When a shorted metal/Al0.67Sc0.33N/metal structure ((0001)-oriented wurtzite film, Ru(0001) electrodes) (8 cation planes thick, ordered alloy with zigzag chains of the rarer cation, hcp Ru strained to fit the film, abrupt single-domain model, with 2/3 N added for each outermost cation at its top interface, polarized toward the top interface) is calculated with RPBE on r2SCAN+rVV10 geometries (remark: not checked against measurements), the electric field across the film thickness (negative when opposing the polarisation) is 3.7 MV/cm. We ran r2SCAN+rVV10 on an orthorhombic (Pca2_1) Hf0.5Zr0.5O2(001) ferroelectric capacitor with Cr(110) electrodes at zero bias (8 cation planes thick, ordered alloy, bcc Cr strained to fit the film, abrupt single-domain model, polarization counted from cubic fluorite) (remark: not checked against measurements; the electrode is strained by up to 5.4%) and found that its electric field across the film thickness (negative when opposing the polarisation) is 1.7 MV/cm. When a shorted capacitor of polar (Pca21) HfO2 (001) between Re(0001) electrodes (8 cation planes thick, hcp Re strained to fit the film, abrupt single-domain model, polarization counted from cubic fluorite) is calculated with self-consistent HSE06 on r2SCAN+rVV10 geometries (remark: not checked against measurements; the electrode is strained by up to 5.3%; a hybrid is unreliable in the metal), the electric field across the film thickness (negative when opposing the polarisation) is 8.5 MV/cm. We ran r2SCAN+rVV10 on a shorted capacitor of wurtzite Ga0.67Sc0.33N (0001) between C-ended TiC(111) electrodes (8 cation planes thick, ordered alloy with zigzag chains of the rarer cation, rock-salt TiC strained to fit the film, single domain) (remark: not checked against measurements; the electrode is strained by up to 6.3%; an electrode reconstructed; an interface reacted) and found that its electric field across the film thickness (negative when opposing the polarisation) is 1.0 MV/cm. We ran PBEsol on r2SCAN+rVV10 geometries on the TiN/Al0.67Sc0.33N/TiN stack in short circuit ((0001)-oriented wurtzite film, Ti-terminated (111) electrodes) (8 cation planes thick, ordered alloy with zigzag chains of the rarer cation, rock-salt TiN strained to fit the film, abrupt single-domain model, with 1/3 N removed and 1/3 O added for each outermost cation at its top interface, polarized away from the top interface) (remark: not checked against measurements; the electrode is strained by up to 5.6%; a band edge may be pinned at the Fermi level) and found that its electric field across the film thickness (negative when opposing the polarisation) is 7.3 MV/cm. When a ferroelectric Pca2_1 Hf0.5Zr0.5O2(001) film sandwiched between Ti-terminated TiN(111) electrodes under short-circuit conditions (8 cation planes thick, ordered alloy, rock-salt TiN strained to fit the film, abrupt single-domain model, polarization counted from cubic fluorite, with Mo in place of the metal of the electrode's first plane at its top interface, polarized toward the top interface) is calculated with PBEsol on r2SCAN+rVV10 geometries (remark: not checked against measurements), the electric field across the film thickness (negative when opposing the polarisation) is 5.1 MV/cm. We ran r2SCAN+rVV10 on a shorted capacitor of polar (Pca21) Hf0.5Zr0.5O2 (111) between Ru(0001) electrodes (6 cation planes thick, ordered alloy, hcp Ru strained to fit the film, abrupt single-domain model, polarization counted from cubic fluorite, with Mo in place of all the outermost cations and 1 O added for each outermost cation at its top interface, polarized toward the top interface) (remark: not checked against measurements; rough, as the potential in the film isn't linear; the film became distorted at an interface) and found that its electric field across the film thickness (negative when opposing the polarisation) is 2.3 MV/cm. We ran LDA on r2SCAN+rVV10 geometries on a shorted capacitor of polar (Pca21) Hf0.5Zr0.5O2 (001) between Mo(110) electrodes (8 cation planes thick, ordered alloy, bcc Mo strained to fit the film, abrupt single-domain model, polarization counted from cubic fluorite, with Sc in place of all the outermost cations and 1/2 O removed for each outermost cation at its top interface, polarized away from the top interface) (remark: not checked against measurements) and found that its electric field across the film thickness (negative when opposing the polarisation) is -5.5 MV/cm. When a shorted capacitor of polar (Pca21) ZrO2 (001) between Mo(110) electrodes (8 cation planes thick, bcc Mo strained to fit the film, abrupt single-domain model, polarization counted from cubic fluorite, with 1 O added for each outermost cation at its top interface, polarized toward the top interface) is calculated with r2SCAN+rVV10 (remark: not checked against measurements), the electric field across the film thickness (negative when opposing the polarisation) is 0.1 MV/cm. When a short-circuited NiAl/PbTiO3/NiAl (001) heterostructure with Ni-terminated NiAl and with PbTiO3 in the tetragonal P4mm phase (16 cation planes thick, ending in TiO2 below and PbO above, CsCl-type NiAl strained to fit the film, abrupt single-domain model, polarized toward the top interface) is calculated with RPBE on r2SCAN+rVV10 geometries (remark: not checked against measurements), the electric field across the film thickness (negative when opposing the polarisation) is -1.7 MV/cm. When a (001)-oriented polar orthorhombic ZrO2 film (space group Pca2_1) between two short-circuited RuAl(110) electrodes (8 cation planes thick, CsCl-type RuAl strained to fit the film, abrupt single-domain model, polarization counted from cubic fluorite) is calculated with r2SCAN+rVV10 (remark: not checked against measurements), the electric field across the film thickness (negative when opposing the polarisation) is 2.2 MV/cm. When a wurtzite Al0.67Sc0.33N(0001) thin-film capacitor with its top and bottom Pt(111) electrodes shorted together (8 cation planes thick, ordered alloy with zigzag chains of the rarer cation, fcc Pt strained to fit the film, single domain, with 1/3 O added for each outermost cation at its top interface, polarized toward the top interface) is calculated with TASK on r2SCAN+rVV10 geometries (remark: not checked against measurements; an interface reacted), the electric field across the film thickness (negative when opposing the polarisation) is -4.8 MV/cm. We ran PBEsol on r2SCAN+rVV10 geometries on a ferroelectric Pca2_1 ZrO2(001) film sandwiched between Zr-terminated ZrB2(0001) electrodes under short-circuit conditions (8 cation planes thick, AlB2-type ZrB2 strained to fit the film, abrupt single-domain model, polarization counted from cubic fluorite) (remark: not checked against measurements; the film became distorted at an interface) and found that its electric field across the film thickness (negative when opposing the polarisation) is -2.4 MV/cm. We ran TASK on r2SCAN+rVV10 geometries on a shorted capacitor of wurtzite Al0.86Sc0.14N (0001) between Ta(111) electrodes (8 cation planes thick, ordered alloy with zigzag chains of the rarer cation, bcc Ta strained to fit the film, abrupt single-domain model) (remark: not checked against measurements; an electrode reconstructed) and found that its electric field across the film thickness (negative when opposing the polarisation) is -0.1 MV/cm. We ran PBEsol in Quantum ESPRESSO on r2SCAN+rVV10 geometries on a ferroelectric Pca2_1 ZrO2(001) film sandwiched between N-terminated MoN(0001) electrodes under short-circuit conditions (8 cation planes thick, NiAs-type MoN strained to fit the film, abrupt single-domain model, polarization counted from cubic fluorite) (remark: not checked against measurements; the electrode is strained by up to 7.6%; an electrode reconstructed) and found that its electric field across the film thickness (negative when opposing the polarisation) is 9.8 MV/cm. We ran TASK on r2SCAN+rVV10 geometries on a wurtzite Al0.67Sc0.33N(0001) thin-film capacitor with its top and bottom Mo(110) electrodes shorted together (8 cation planes thick, ordered alloy with zigzag chains of the rarer cation, bcc Mo strained to fit the film, single domain, with Si in place of all the outermost cations at its top interface, polarized toward the top interface) (remark: not checked against measurements) and found that its electric field across the film thickness (negative when opposing the polarisation) is 6.4 MV/cm.